First-principles data

PBEsol gives Mg$_2$HgP$_2$ [No. 156] a Voigt–Reuss–Hill shear modulus of 25.53 GPa, a Young's modulus (Voigt–Reuss–Hill average) of 67.85 GPa, an elastic stiffness c11 of 112.1 GPa, an elastic stiffness c12 of 59.39 GPa and an elastic stiffness c13 of 37.11 GPa.
SevenNet-0 (machine-learned potential) predicts that Zn$_4$Hg$_2$Se$_2$TeS$_3$ [No. 5] has a Voigt–Reuss–Hill shear modulus of 15.84 GPa, a Young's modulus (Voigt–Reuss–Hill average) of 43.05 GPa, a VRH Poisson's ratio of 0.359, a v$_L$ (polycrystal) of 3.532 km s⁻¹, a v$_t$ (polycrystal) of 1.657 km s⁻¹ and a θ$_D$^el of 189.8 K.
PBEsol predicts that CsBaSb [No. 129] has a Voigt–Reuss–Hill shear modulus of 6.37 GPa, a Young's modulus (Voigt–Reuss–Hill average) of 16.88 GPa, an elastic stiffness c11 of 25.03 GPa, an elastic stiffness c12 of 14.48 GPa and an elastic stiffness c13 of 9.77 GPa.
PBEsol gives BaSrSnTe$_3$ [No. 12] a Voigt–Reuss–Hill shear modulus of 19.00 GPa, a Young's modulus (Voigt–Reuss–Hill average) of 48.31 GPa, a Γ-point frequency of the computational cell's topmost phonon branch of 140.3 1/cm, a mixing enthalpy with respect to P-3m1 Ba$_2$SnTe$_3$ and P-3m1 Sr$_2$SnTe$_3$ of 3.039 meV/atom, a VRH Poisson's ratio of 0.272 and a v$_L$ (polycrystal) of 3.319 km s⁻¹.
PET-MAD-S 1.6 (machine-learned potential) predicts that Mo3Ge4Si2 [C222] has a Voigt–Reuss–Hill shear modulus of 128.6 GPa, a Young's modulus (Voigt–Reuss–Hill average) of 306.2 GPa, a VRH Poisson's ratio of 0.191, a v$_L$ (polycrystal) of 6.433 km s⁻¹, a v$_t$ (polycrystal) of 3.977 km s⁻¹ and a θ$_D$^el of 536.7 K.
SevenNet-0 (machine-learned potential) predicts that Hf$_4$ZnP [No. 97] has a Voigt–Reuss–Hill shear modulus of 43.84 GPa, a Young's modulus (Voigt–Reuss–Hill average) of 119.3 GPa, an elastic stiffness c11 of 198.4 GPa, an elastic stiffness c12 of 110.0 GPa, an elastic stiffness c13 of 121.7 GPa and an elastic stiffness c33 of 178.2 GPa.
PET-OMAD-S (machine-learned potential) predicts that CsAgTe [No. 187] has a Voigt–Reuss–Hill shear modulus of 13.75 GPa, a Young's modulus (Voigt–Reuss–Hill average) of 34.76 GPa, an elastic stiffness c11 of 60.80 GPa, an elastic stiffness c12 of 26.92 GPa, an elastic stiffness c13 of 9.30 GPa and an elastic stiffness c33 of 29.77 GPa.
PET-OMAD-S (machine-learned potential) predicts that InAl$_3$N$_3$As [No. 6] has a Voigt–Reuss–Hill shear modulus of 52.13 GPa, a Young's modulus (Voigt–Reuss–Hill average) of 137.6 GPa, a VRH Poisson's ratio of 0.320, an empirically estimated Vickers hardness of 7.872 GPa, a v$_L$ (polycrystal) of 6.543 km s⁻¹ and a v$_t$ (polycrystal) of 3.366 km s⁻¹.